First-principles data

When an In atom (bonded to 5 O; 2.43 Å from the defect) at an O vacancy holding one H (charge -1; as H on metal; the missing O was bonded to 3 In; nearest metals In at 1.9 Å, In at 2.0 Å, In at 2.4 Å, In at 2.7 Å and Zn at 4.0 Å) in non-crystalline In-Zn oxide of metal composition In:Zn = 5:1 is calculated with HSE06 on r2SCAN geometries (remark: such values missed their lab check, which had only other elements; a learned potential made the glass; the structure isn't a minimum in HSE06; it may ionize in a larger cell; metals trap two of the electrons, and in HSE06 such forms are almost never as stable as charge +1), the ¹¹⁵In nuclear quadrupole coupling constant (C_Q) is 272 MHz. When antipolar orthorhombic Hf0.5Zr0.5O2 (Pbca) with 6.25% of the cations replaced by Ga and 3.12% of the anions by F (stress-free, one quasi-random Hf15Zr15Ga2O62F2 cell) is calculated with r2SCAN+rVV10, the mean net Bader charge of Ga is 2.02 e, the mean net Bader charge of Hf is 2.73 e, the mean net Bader charge of Zr is 2.69 e, the mean net Bader charge of O is -1.35 e and the mean net Bader charge of F is -0.80 e. When the Σ49 (9-14)[11-2] symmetric tilt grain boundary in fcc Ir is calculated with DFT (r2SCAN), the radius of the largest empty sphere, measured to the nearest atom center is 2.30 Å. We ran RPBE on rescaled PBEsol geometries on the solute Al on the (111) surface of Cu (No. 225) (unreconstructed, with the A step (close-packed, with a square microfacet), on the vicinal (557) surface with terraces 12.4 Å wide, one Al per 7.6 Å of step) (remark: not checked against measurements; the binding is too near zero to tell its sign) and found that its terrace-to-step segregation energy (lowest-energy site on each, positive for enrichment at steps) is -0.02 eV, its change in step line energy upon Al segregation from the terrace to the step edge is 3 meV/Å, its dilute-limit Boltzmann estimate of log10(best step site occupancy/best terrace site occupancy) at 25 °C is -0.3, its dilute-limit Boltzmann estimate of log10(best step site occupancy/best terrace site occupancy) at 200 °C is -0.2 and its dilute-limit Boltzmann estimate of log10(best step site occupancy/best terrace site occupancy) at 400 °C is -0.1. We ran transition-state theory on r2SCAN+rVV10 on the reaction Si-O + HCl → Si-Cl + H-O of one molecule with one Si-O bond in OSG (SiCOH) with a Si-CH2-Si to Si-O-Si ratio of 1:3 (Si32C16O48H32 cell) (at one 1.63 Å bond picked for a low transition state, with the attacked Si bonded to 2 O and 2 C, and the leaving O to 2 Si at an angle of 134° to the bond) (remark: not checked against measurements; the glass is a bond-switching model; the attacked bond doesn't fully break; no tunnelling or back reaction) and found that its log10 of the attempt frequency in s⁻¹ at 900 °C, including the zero-point energy factor is 11.7. When a Ga atom (bonded to 4 O at 1.81 to 1.88 Å) in a-InGaZnO (In:Ga:Zn = 1:2:1) (defect-free, quenched sample 2) is calculated with r2SCAN with semicore states (remark: such values missed their lab check; a learned potential made the glass), the ⁷¹Ga quadrupole coupling constant (C_Q) is 18.6 MHz. We ran DFT (r2SCAN) on Zr on Al's site paired with one Al vacancy in ZrAl (No. 63) (remark: not checked against measurements; uses lower magnetic states in which it wasn't relaxed) and found that its pairing energy for Al vacancy and Zr on Al's site (energy cost of separating the pair) is 0.34 eV. When atomic carbon adsorbed as a layer on Co/Si-terminated CoSi(100) (1.17 nm² cell) is calculated with r2SCAN+rVV10//rev-vdW-DF2 (remark: not checked against measurements; the surface itself rearranges; the slab's lower magnetic state isn't used), the ΔE_f per adsorbate at 0.9 nm^-2 vs. CH4(g) and H2(g), mean is 2.78 eV, the ΔE_f per adsorbate at 3.4 nm^-2 vs. CH4(g) and H2(g), mean is 2.78 eV, the ΔE_f per adsorbate at 5.1 nm^-2 vs. CH4(g) and H2(g), mean is 2.77 eV, the ΔE_f per adsorbate at 6.8 nm^-2 vs. CH4(g) and H2(g), mean is 2.75 eV and the ΔE_f per adsorbate at 8.5 nm^-2 vs. CH4(g) and H2(g), mean is 2.81 eV. We ran LAK with a full core hole on r2SCAN geometries on an O atom (neighbours Ga at 1.80 Å (which has 4 O), Zn at 1.90 Å (4 O), Zn at 2.13 Å (5 O)) in amorphous In-Ga-Zn oxide (In:Ga:Zn = 1:3:6) (defect-free, quenched sample 2, 1 eV broadening, energy scale calibrated to ZnO's measured peak) (remark: such values missed their lab check; a learned potential made the glass) and found that its O K-edge XANES onset energy at σ = 0.25 Mb is 531.74 eV, its O K-edge absorption centroid position in the 528–548 eV window is 538.53 eV, its O K-edge XAS peak position (1st of 3 peaks) is 535.2 eV, its O K-edge absorption peak energy (2nd of 3 peaks) is 537.6 eV and its E_peak (O K-edge absorption, peak 3 of 3) is 545.5 eV. When Pmmn Cu3Al(100) with one adsorbed N atom per cell (92 Å² surface cell, with the a axis shorter than b) is calculated with LAK + Boltzmann transport (remark: the same calculation in r2SCAN missed its lab check on pure metals), the drift-momentum loss fraction 1 − p on electron scattering (specular = 0) is 0.543, the excess resistivity × film thickness per surface, thick-film limit, mean over current directions is 9.59 μΩ cm nm, the (ρ − ρ_bulk)·d per surface of a thick film, current parallel to [001] is 8.92 μΩ cm nm, the (ρ − ρ_bulk)·d per surface of a thick film, current parallel to [010] is 10.25 μΩ cm nm, the cross section for diffuse scattering per defect is 40.4 Å² and the defect-induced increase in the resistivity-thickness product, scaled to a defect density of 1 nm⁻² is 7.13 μΩ cm nm. When gaseous YCp2(SMe) is calculated with PBE0-D3(BJ), the permanent electric dipole moment is 2.77 D, the highest occupied molecular orbital eigenvalue, ε_HOMO is -6.10 eV, the calculated HOMO–LUMO gap is 4.65 eV, the ZPE is 541.8 kJ mol⁻¹, the S° at T = 298 K is 505 J/(mol K) and the harmonic frequency of the strongest IR band is 797 cm⁻¹. When BaAu2 (P6/mmm) (r2SCAN structure) is calculated with LAK, the ρλ along the a axis at constant λ is 21.9 ×10⁻¹⁶ Ω m², the ρλ along the c axis at constant λ is 39.6 ×10⁻¹⁶ Ω m² and the ρλ (constant λ, from direction-averaged σ) is 25.8 ×10⁻¹⁶ Ω m². We ran PBE0-D3(BJ)/SMD//B3LYP-D4 on the aqueous cleavage of the Ge-N bond of Ge(OH)3-NHGeH3 (a cluster model of germanium oxynitride) by H3PO4 (3 further explicit waters, etchant at 1 mol/L, associative path) (remark: this method missed its lab check) and found that its Gibbs free energy barrier at 25 °C (largest rise from the reactants or any preceding minimum) is 40.9 kJ mol⁻¹ and its per-bond log10 TST rate (rate in s⁻¹) for 1 M etchant at T = 25 °C is 5.6. When an O atom (neighbours Ga at 2.03 Å (which has 5 O), In at 2.07 Å (5 O), In at 2.16 Å (5 O)) in a-InGaZnO (In:Ga:Zn = 4:2:3) (defect-free, quenched sample 2, 1 eV broadening, energy scale calibrated to ZnO's measured peak) is calculated with LAK with a full core hole on r2SCAN geometries (remark: such values missed their lab check; a learned potential made the glass), the O K-edge XANES onset energy at σ = 0.25 Mb is 531.06 eV, the O K-edge absorption centroid position in the 528–548 eV window is 538.39 eV, the O K-edge XAS peak position (1st of 4 peaks) is 534.7 eV, the O K-edge absorption peak energy (2nd of 4 peaks) is 537.4 eV, the E_peak (O K-edge absorption, peak 3 of 4) is 538.9 eV and the position of the 4th of 4 absorption peaks at the O K edge is 540.2 eV. We ran PBEsol + Boltzmann transport on Os (No. 194) and found that its λ_a at 295 K, electron mean free path from (ρλ)_a/ρ_ph,a is 8.20 nm, its EMFP at 295 K, ∥ c (ρλ product / phonon-limited resistivity) is 8.14 nm, its current-weighted electron mean free path along the a axis at 295 K is 8.93 nm and its λ_e along c (current-weighted, T = 295 K) is 8.73 nm. When the reaction Ru(CH2C(CH)CH2)* → Ru* + CH2C(CH)CH2* on Ru/Si-terminated CsCl-type RuSi(110) is calculated with harmonic transition-state theory on r2SCAN+rVV10//rev-vdW-DF2 (remark: the same calculation in rev-vdW-DF2 missed its lab check on barriers), the log10(k_f/s⁻¹) at 200 °C is -1.7, the log10(k_f/s⁻¹) at 300 °C is 0.8, the log10(k_f/s⁻¹) at 400 °C is 2.6 and the 300 °C reverse rate constant per site at unit coverages, log10(k/s⁻¹) is 9.9. We ran rev-vdW-DF2 on the reaction Ru(C6H6)(tmm)(g) + 8 N2O(g) → Ru(s) + C6H6(g) + 4 CO2(g) + 3 H2(g) + 8 N2(g) (tmm: trimethylenemethane) (remark: this method missed its lab check, putting depositions too far uphill) and found that its electronic contribution to the reaction energy is -19.57 eV, its Δ_rG at 200 °C, p_i = 1 bar for every gas is -25.07 eV, its Δ_rG at 300 °C, p_i = 1 bar for every gas is -26.04 eV and its Δ_rG at 400 °C, p_i = 1 bar for every gas is -27.02 eV. We ran HSE06-D3//r2SCAN+rVV10 on TiCl4 adsorbed on an amorphous HfO2 surface carrying 6.7 F per nm² (coverage 0.84 per nm², intact) (remark: not checked against measurements; one small patch, and a learned potential made the glass; the surface is metastable, as it has a lower form; a bond of the surface opens) and found that its adsorption energy E_ads (negative = exothermic) is -1.57 eV. We ran DFT (PBEsol) on RbAu4In6 (No. 187) (r2SCAN structure) and found that its average carrier speed at the Fermi level is 9.04 ×10⁵ m/s. We ran rev-vdW-DF2 on the band of the O-H stretch of OH bonded to Hf (the highest in wavenumber of 3 such; one mode per cell) at the reacting site before the step Hf-O-H* + SiCl4 → Hf-O-SiCl3* + HCl (earlier: HfCl4 binds at O-H and loses Cl as HCl, then H2O replaces the grafted group's Cl with OH, releasing HCl (three times)) on alpha-cristobalite SiO2 (101) surface carrying 4.9 × 10¹⁴ single silanols/cm² (1.6 nm² cell) (remark: not checked against measurements) and found that its absolute IR intensity A per cell (E-field perpendicular to the surface) is 99 km/mol. When an O atom (bonded to 3 In and 1 Zn; 2.59 Å from the defect) at an O vacancy holding two H (charge +2; as one H on metal and a hydroxyl; the missing O was bonded to 2 In and 2 Zn; nearest metals In at 2.2 Å, In at 2.6 Å, Zn at 2.7 Å, Zn at 3.0 Å and In at 3.8 Å) in a-InGaZnO (In:Ga:Zn = 2:1:2) is calculated with DFT (r2SCAN) (remark: such values missed their lab check; a learned potential made the glass; the structure isn't a minimum in HSE06), the ¹⁷O quadrupolar coupling constant C_Q is 1.34 MHz and the quadrupolar asymmetry parameter η_Q is 0.78. When Mg on Al's site next to interstitial H in α-Al2O3 (R-3c) (charge +1, spin 1/2, about C1 symmetry, nucleus: O with 3 Al at 1.88 to 1.99 Å, with the most spin) is calculated with r2SCAN on HSE06 geometries (remark: this charge is never the stable one; in a test radical the isotropic part was over 25% off the all-electron value), the a_iso(¹⁷O) is -91.9 MHz and the ¹⁷O anisotropic hfi parameter (A∥ − a)/2 is -109 MHz. We ran RPBE + transition-state theory with r2SCAN vibrations on Rh-Si divacancy in Rh2Si (Pnma) (remark: the same calculation in r2SCAN missed its lab check on diffusion in compounds; a lower path may exist) and found that its log10(D_defect,b / cm² s⁻¹) at 300 °C is -10.8. When Pd (single atom) / free-standing pristine 1L 1H-MoS2 is calculated with RPBE on r2SCAN+rVV10 geometries (remark: the same calculation in r2SCAN+rVV10 missed its lab check), the binding energy at the global-minimum site with respect to the free atom, positive if bound is 1.52 eV. We ran r2SCAN+rVV10 on r2SCAN geometries on an Co atom inserted into amorphous Si3N4 (charge +1, mean over cells) (remark: not checked against measurements; a learned potential made the glass; the guest binds to a flaw of the glass in some cells; a lower path may be missing) and found that its effective migration barrier over 10 Å, measured from the lowest site is 2.61 eV. We ran transition-state theory on rev-vdW-DF2//r2SCAN+rVV10 on the reaction HfCpCl3 → Hf(C5H5)Cl2* + Cl* (HfCpCl3 = trichloro(cyclopentadienyl)hafnium) at a full inhibitor layer of acetic acid (bound by AcOH → C2H3O2* + ½ H2; 7.4 per nm²) on bare W(110) (1.48 nm² cell, gas at 10 Pa) (remark: not checked against measurements; the inhibitors move aside, over an unknown barrier; with estimated vibrations) and found that its Arrhenius parameter E_a for the rate constant from the adsorbed state at 250 °C is 2.72 eV, its base-10 logarithm of the unimolecular rate constant from the adsorbed state in s⁻¹ at 250 °C is -14.0, its base-10 logarithm of the reverse rate coefficient in s⁻¹ at 250 °C is 4.1 and its log10(forward TOF / s⁻¹) at 250 °C, without the back reaction is -23.8. We ran PBE0-D3(BJ) on r2SCAN+rVV10 geometries on the reaction Ti-O + HF → Ti-F + H-O of one molecule with one Ti-O bond in TiO2 (amorphous) (at one 1.78 Å bond picked for a low transition state, with the attacked Ti bonded to 5 O, and the leaving O to 2 Ti at an angle of 131° to the bond) (remark: barely checked against measurements; a learned potential made the glass; other bonds change too; probably about 0.2 eV too low, to judge by coupled cluster on molecules; the search is unsure in glasses with a metal; includes the molecule's move from another atom, where it may react more easily; the attacked bond doesn't fully break) and found that its activation energy relative to the molecule's lowest-energy state next to the bond is 0.17 eV. When Al3 cluster on Al(111) (unreacted with the surface) is calculated with RPBE (remark: the same calculation in r2SCAN+rVV10 missed its lab check), the energy of the heaped or upright form less the flat-lying form is 0.99 eV. We ran HSE06 + one-dimensional multiphonon theory on Si-site vanadium in β-Si3N4 (net spin 0 μB at charge +1 and 1 μB at charge 0) (remark: depends on where the coupling is taken; such values missed their lab check badly, and real capture can be far faster) and found that its σ_p (direct multiphonon, 300 K, q = 0) is 3.4e-19 cm², its σ_p (direct multiphonon, 150 K, q = 0) is 4.6e-19 cm², its σ_p (direct multiphonon, 450 K, q = 0) is 3.1e-19 cm², its direct multiphonon hole capture coefficient at 300 K for the defect in charge state 0 is 4e-12 cm³/s and its E_a of the hole-capture cross-section σ_p(T) around 300 K (initial charge state q = 0) is -0.01 eV. We ran DFT (r2SCAN) on an O atom (bonded to 2 In and 2 Ga; 2.98 Å from the defect) at an O vacancy (charge 0; the missing O was bonded to 2 In and 2 Ga; nearest metals Ga at 1.5 Å, Ga at 1.7 Å, In at 2.3 Å, In at 2.4 Å and Ga at 3.4 Å) in amorphous In-Ga-Zn oxide (In:Ga:Zn = 4:1:1) (remark: not checked against measurements; a learned potential made the glass; the structure isn't a minimum in HSE06; with the core hole its sign may differ) and found that its O 1s XPS binding energy shift (initial-state approximation) referenced to the mean of all O sites in the defect-free film is 0.57 eV and its defect-induced initial-state shift in the O 1s binding energy of the same atom is -0.12 eV. We ran ωB97X-D3(BJ) on gaseous RuO2F2 (name: difluorodioxoruthenium) and found that its r(Ru-O) (center to ligand) is 1.635 Å, its r(Ru-F) (center to ligand) is 1.844 Å, its F–Ru–F interatomic angle is 86 degrees, its smallest F–Ru–O bond angle is 109 degrees, its widest F–Ru–O angle is 110 degrees and its O–Ru–O interatomic angle is 126 degrees. When the gas-phase EI fragmentation pathway GaHF + e⁻ → GaF + H⁺ + 2e⁻ is calculated with r2SCAN-D4//ωB97X-D3(BJ) (remark: not checked against measurements), the thermochemical threshold at 0 K is 14.61 eV.